Calculations on vanadium substituting for titanium in triclinic ordered Hf0.25Zr0.25Ti0.5N in P-1 (sublattice concentration 1/8) with MACE-MPA-0 (machine-learned potential) yield a substitution energy E_sub of 1.41 eV. With PET-OMat-S (machine-learned potential), we obtain for chromium substituting for vanadium in hexagonal V2Ti3Si3 in P63/mcm (sublattice concentration 1/8) a substitution energy E_sub of 0.37 eV. With MACE-MPA-0+D3(BJ) (machine-learned potential), we obtain for Cd substituting for Ga in Sc2InGaO6 in R3 (1 in 4) a substitution energy E_sub of 3.19 eV. With SevenNet-l3i5 (machine-learned potential), we obtain for arsenic substituting for sulfur in tetragonal Cu2SrS2 in I4/mmm (sublattice concentration 1/10) a substitution energy E_sub of 0.96 eV. Calculations on zinc substituting for gallium in tetragonal AlGa2As3 in I-4m2 (sublattice concentration 1/10) with SevenNet-l3i5 (machine-learned potential) yield a substitution energy E_sub of 0.23 eV. Calculations on P substituting for Se in Cd2SSe in P3m1 (1 in 9) with DFT (PBE) (remark: doubtful: it includes the strain energy of another functional's geometry) yield a substitution energy E_sub of 2.06 eV. With DFT-LDA, we obtain for As substituting for Ge (next to 4 Pd and 5 Pt) in PdPtGe in Cm (1 in 9) (remark: doubtful: it includes the strain energy of another functional's geometry) a substitution energy E_sub of 0.66 eV. With DFT-LDA, we obtain for nitrogen substituting for carbon (next to 4 Mo) in trigonal MoSiC2 in P3m1 (sublattice concentration 1/16) a substitution energy E_sub of -2.17 eV. With DFT (r2SCAN), we obtain for a substitutional silver atom in face-centered cubic platinum (sublattice concentration 1/27) a substitution energy E_sub of 0.08 eV. Calculations on tin substituting for phosphorus in trigonal Pd3P2S8 (palladium thiophosphate) in P-3m1 (sublattice concentration 1/4) with DFT-LDA (remark: doubtful: it includes the strain energy of another functional's geometry) yield a substitution energy E_sub of 1.05 eV. With PET-MAD-S 1.6 (machine-learned potential), we obtain for Sb substituting for As (site 2 of 5) in InGa4As5 in Cm (1 in 15) a substitution energy E_sub of 0.80 eV. Calculations on boron substituting for silicon in tetragonal PbSiGe2 in P-4m2 (sublattice concentration 1/8) with DFT (PBE) (remark: doubtful: it includes the strain energy of another functional's geometry) yield a substitution energy E_sub of 1.00 eV. Calculations on gallium substituting for aluminum in tetragonal Al2Ru in P4/mmm (sublattice concentration 1/16) with MACE-MPA-0 (machine-learned potential) yield a substitution energy E_sub of 0.30 eV. Calculations on Pb substituting for Bi (site 1 of 3) in Bi3SbTe6 in Cm (1 in 9) with PET-OMat-S+D3(BJ) (machine-learned potential) yield a substitution energy E_sub of -0.12 eV. With PET-OMat-S (machine-learned potential), we obtain for Bi substituting for Si in Pt2GeSi in P21/m (1 in 8) a substitution energy E_sub of 1.76 eV. With DFT (PBEsol), we obtain for copper substituting for gold (next to 6 In and 3 La) in hexagonal InAuLa in P-62m (sublattice concentration 1/9) a substitution energy E_sub of 0.96 eV. With DFT (PBE), we obtain for Mn substituting for Ga in wurtzite GaN in P63mc (1 in 18) (remark: doubtful: it includes the strain energy of another functional's geometry) a substitution energy E_sub of 1.46 eV. With SevenNet-l3i5 (machine-learned potential), we obtain for Cl substituting for S (site 1 of 2) in Pt3S2Se4 in P3m1 (1 in 8) (remark: doubtful: it includes the strain energy of another functional's geometry) a substitution energy E_sub of 0.04 eV. Calculations on B substituting for Si (site 2 of 2) in SnSi2Ge3 in P3m1 (1 in 8) with PW91 (remark: doubtful: it includes the strain energy of another functional's geometry) yield a substitution energy E_sub of 0.93 eV. With MACE-MPA-0 (machine-learned potential), we obtain for iron substituting for gallium (site 1 of 2) in trigonal Al3Ga2InN6 in P3m1 (sublattice concentration 1/6) a substitution energy E_sub of 2.11 eV. Calculations on lanthanum substituting for barium in trigonal Bi2Mg2Ba in P-3m1 (sublattice concentration 1/6) with DFT (PBE) (remark: doubtful) yield a substitution energy E_sub of 0.75 eV. Calculations on lead substituting for indium in trigonal ordered In0.5Ga0.5P0.5Sb0.5 in P3m1 (sublattice concentration 1/9) with r2SCAN+D3(BJ) (remark: doubtful: it includes the strain energy of another functional's geometry) yield a substitution energy E_sub of 1.23 eV. With DFT (PBEsol), we obtain for nitrogen substituting for oxygen (next to 2 Si and 1 Zn) in monoclinic ZnSiO3 (zinc metasilicate) in C2/m (sublattice concentration 1/18) (remark: doubtful: it includes the strain energy of another functional's geometry) a substitution energy E_sub of 4.29 eV. Calculations on phosphorus substituting for selenium in trigonal TaWS3Se in P3m1 (sublattice concentration 1/4) with PBE+D3(BJ) yield a substitution energy E_sub of 1.34 eV.